rhombohedral Mg₃SrCl₈ (R-3m) / r2SCAN+rVV10 shifted to the HSE06 gap / absorption threshold for vertical transitions at α = 1 μm⁻¹ 6.55 eV / calculated onset energy in excess of the band gap E_g 0.06 eV / absorption threshold for vertical transitions at α = 10 μm⁻¹ 7.64 eV / α_dir(589 nm) 0.00 per μm / photovoltaic efficiency limit of a 0.5 μm film from direct optical transitions 0.0 %
monoclinic Co₃Tl₂F₈ (C2/m) / r2SCAN+U+rVV10 shifted to the HSE06 gap / absorption threshold for vertical transitions at α = 1 μm⁻¹ 4.39 eV / calculated onset energy in excess of the band gap E_g 0.19 eV / absorption threshold for vertical transitions at α = 10 μm⁻¹ 5.26 eV / α_dir(589 nm) 0.00 per μm / photovoltaic efficiency limit of a 0.5 μm film from direct optical transitions 0.0 %
orthorhombic PuF₄ (plutonium tetrafluoride) (Fmmm) / r2SCAN+rVV10 shifted to the HSE06 gap / absorption threshold for vertical transitions at α = 1 μm⁻¹ 3.99 eV / calculated onset energy in excess of the band gap E_g 0.07 eV / absorption threshold for vertical transitions at α = 10 μm⁻¹ 5.80 eV / α_dir(589 nm) 0.00 per μm / photovoltaic efficiency limit of a 0.5 μm film from direct optical transitions 0.0 %
Rb3UCl7 (Cm) / r2SCAN+U shifted to the HSE06 gap / absorption threshold for vertical transitions at α = 1 μm⁻¹ 3.95 eV / calculated onset energy in excess of the band gap E_g 0.70 eV / absorption threshold for vertical transitions at α = 10 μm⁻¹ 5.37 eV / α_dir(589 nm) 0.00 per μm / photovoltaic efficiency limit of a 0.5 μm film from direct optical transitions 0.6 %
FrHo5S8 (C2/m) / r2SCAN+rVV10 shifted to the HSE06 gap (remark: 4f levels left out) / absorption threshold for vertical transitions at α = 1 μm⁻¹ 3.47 eV / calculated onset energy in excess of the band gap E_g 0.48 eV / absorption threshold for vertical transitions at α = 10 μm⁻¹ 3.83 eV / α_dir(589 nm) 0.00 per μm / photovoltaic efficiency limit of a 0.5 μm film from direct optical transitions 1.8 %
weberite CrNiNa₂F₇ / r2SCAN+U shifted to the HSE06 gap / absorption threshold for vertical transitions at α = 1 μm⁻¹ 5.67 eV / calculated onset energy in excess of the band gap E_g 0.26 eV / absorption threshold for vertical transitions at α = 10 μm⁻¹ 7.78 eV / α_dir(589 nm) 0.00 per μm / photovoltaic efficiency limit of a 0.5 μm film from direct optical transitions 0.0 %
monoclinic GeTaF₇ (P2₁/m) / r2SCAN+rVV10 shifted to the HSE06 gap / absorption threshold for vertical transitions at α = 1 μm⁻¹ 5.91 eV / calculated onset energy in excess of the band gap E_g 0.04 eV / absorption threshold for vertical transitions at α = 10 μm⁻¹ 6.03 eV / α_dir(589 nm) 0.00 per μm / photovoltaic efficiency limit of a 0.5 μm film from direct optical transitions 0.0 %
monoclinic ordered Sr₂MgW₀.₄Mo₀.₆O₆ (C2/m) / r2SCAN shifted to the HSE06 gap / absorption threshold for vertical transitions at α = 1 μm⁻¹ 3.87 eV / calculated onset energy in excess of the band gap E_g 0.30 eV / absorption threshold for vertical transitions at α = 10 μm⁻¹ 4.26 eV / α_dir(589 nm) 0.00 per μm / photovoltaic efficiency limit of a 0.5 μm film from direct optical transitions 0.2 %
rhombohedral PaBiLi₂O₆ (R-3) / r2SCAN shifted to the HSE06 gap / absorption threshold for vertical transitions at α = 1 μm⁻¹ 3.67 eV / calculated onset energy in excess of the band gap E_g 0.40 eV / absorption threshold for vertical transitions at α = 10 μm⁻¹ 3.77 eV / α_dir(589 nm) 0.00 per μm / photovoltaic efficiency limit of a 0.5 μm film from direct optical transitions 0.5 %
trigonal CaAs₂O₆ (P-31m) / r2SCAN shifted to the HSE06 gap / absorption threshold for vertical transitions at α = 1 μm⁻¹ 6.03 eV / calculated onset energy in excess of the band gap E_g 0.31 eV / absorption threshold for vertical transitions at α = 10 μm⁻¹ 6.53 eV / α_dir(589 nm) 0.00 per μm / photovoltaic efficiency limit of a 0.5 μm film from direct optical transitions 0.0 %
ilmenite-type lithium niobate (R-3) / r2SCAN shifted to the HSE06 gap / absorption threshold for vertical transitions at α = 1 μm⁻¹ 5.53 eV / calculated onset energy in excess of the band gap E_g 0.03 eV / absorption threshold for vertical transitions at α = 10 μm⁻¹ 5.74 eV / α_dir(589 nm) 0.00 per μm / photovoltaic efficiency limit of a 0.5 μm film from direct optical transitions 0.0 %
tetragonal ordered Sn₀.₅Ge₀.₅O₂ (I4₁md) / r2SCAN shifted to the HSE06 gap / absorption threshold for vertical transitions at α = 1 μm⁻¹ 3.81 eV / calculated onset energy in excess of the band gap E_g 0.75 eV / absorption threshold for vertical transitions at α = 10 μm⁻¹ 5.20 eV / α_dir(589 nm) 0.00 per μm / photovoltaic efficiency limit of a 0.5 μm film from direct optical transitions 0.3 %
triclinic C₅H₁₈N₂O₂₁Se₆V₃ (P1) / r2SCAN+U+rVV10 shifted to the HSE06 gap / absorption threshold for vertical transitions at α = 1 μm⁻¹ 5.15 eV / calculated onset energy in excess of the band gap E_g 1.27 eV / absorption threshold for vertical transitions at α = 10 μm⁻¹ 6.14 eV / α_dir(589 nm) 0.00 per μm / photovoltaic efficiency limit of a 0.5 μm film from direct optical transitions 0.0 %
TlAl3(BO3)4 (R32) / r2SCAN shifted to the HSE06 gap / absorption threshold for vertical transitions at α = 1 μm⁻¹ 3.78 eV / calculated onset energy in excess of the band gap E_g 0.55 eV / absorption threshold for vertical transitions at α = 10 μm⁻¹ 4.13 eV / α_dir(589 nm) 0.00 per μm / photovoltaic efficiency limit of a 0.5 μm film from direct optical transitions 0.5 %
triclinic ScKHBP₂O₉ (P-1) / r2SCAN shifted to the HSE06 gap / absorption threshold for vertical transitions at α = 1 μm⁻¹ 7.23 eV / calculated onset energy in excess of the band gap E_g 0.12 eV / absorption threshold for vertical transitions at α = 10 μm⁻¹ 7.34 eV / α_dir(589 nm) 0.00 per μm / photovoltaic efficiency limit of a 0.5 μm film from direct optical transitions 0.0 %
tetragonal AlZn₂AgS₄ (I-42m) / r2SCAN shifted to the HSE06 gap / absorption threshold for vertical transitions at α = 1 μm⁻¹ 3.21 eV / calculated onset energy in excess of the band gap E_g 0.11 eV / absorption threshold for vertical transitions at α = 10 μm⁻¹ 4.42 eV / α_dir(589 nm) 0.00 per μm / photovoltaic efficiency limit of a 0.5 μm film from direct optical transitions 2.8 %